Calculated properties

Q: What does r2SCAN meta-GGA give for Ba$_{2}$Pt$_{2}$Au intermetallic (space group Immm, no. 71)?
A: The volume is 26 Å³ per atom.

Q: What does r2SCAN meta-GGA give for the lanthanum yttrium nitride LaY$_{5}$N$_{6}$ (space group C2/m, no. 12)?
A: The volume is 15 Å³ per atom.

Task: estimate the r2SCAN meta-GGA result for the yttrium scandium hafnium phosphide YSc$_{2}$HfP$_{4}$ (space group P2/m, no. 10).
Answer: volume 19 Å³ per atom

Task: estimate the r2SCAN+U+rVV10 result for KHgMnBr6 (space group P-31c).
Answer: volume 32 Å³ per atom

Q: What does r2SCAN+rVV10 give for the barium yttrium selenide BaYSe$_{2}$ (space group R$\bar{3}$m, no. 166)?
A: The volume is 29 Å³ per atom.

Task: estimate the r2SCAN+rVV10 result for C$_{2}$H$_{8}$NBr (space group P2$_{1}$/m, no. 11).
Answer: volume 9 Å³ per atom

Q: What does r2SCAN meta-GGA give for Y$_{5}$Mg$_{13}$Zn$_{5}$ intermetallic (space group Cmcm, no. 63)?
A: The volume is 22 Å³ per atom.

Q: What does r2SCAN+rVV10 give for the calcium lead tin selenide CaPb$_{2}$Sn$_{3}$Se$_{6}$ (space group C2/m, no. 12)?
A: The volume is 28 Å³ per atom.

Task: estimate the r2SCAN+rVV10 result for C$_{14}$H$_{10}$Cl$_{2}$Cu$_{2}$N$_{4}$ (space group P2$_{1}$/c, no. 14).
Answer: volume 11 Å³ per atom

Task: estimate the r2SCAN meta-GGA result for the calcium yttrium platinum oxide CaY$_{2}$PtO$_{6}$ (space group P2$_{1}$/c, no. 14).
Answer: volume 13 Å³ per atom

Q: What does r2SCAN+rVV10 give for Sr3As14 (space group P21/c)?
A: The volume is 26 Å³ per atom.

Task: estimate the r2SCAN meta-GGA result for Ti$_{6}$PtGa$_{5}$ intermetallic (space group Immm, no. 71).
Answer: volume 16 Å³ per atom